First-principles data

| formula | symmetry | case | theory | remark | initial-state Si 2p core-level shift ΔEB with respect to the perfect crystal for the atom at 1.3 Å from the defect centre [eV] | initial-state Si 2p core-level shift ΔEB with respect to the perfect crystal for the atom at 1.6 Å from the defect centre [eV] | initial-state Si 2p BE shift vs. the perfect crystal (avg. of 2 atoms, 2.4 Å from defect center) [eV] | initial-state Si 2p core-level shift ΔEB with respect to the perfect crystal for the atom at 2.6 Å from the defect centre [eV] | initial-state Si 2p core-level shift ΔEB with respect to the perfect crystal for the atom at 2.7 Å from the defect centre [eV] | initial-state Si 2p core-level shift ΔEB with respect to the perfect crystal for the atom at 3.3 Å from the defect centre [eV] |
|---|---|---|---|---|---|---|---|---|---|---|
| 4H-SiC | P63mc | B on C's site next to Si on C's site, 4H polytype, charge -1, on the C site with 4 Si at 1.89 Å | r²SCAN | such values missed their lab check; the frozen core may make Si's shifts 10 to 20% too large | -1.64 | -3.27 | -1.04 | -0.95 | -0.87 | -1.13 |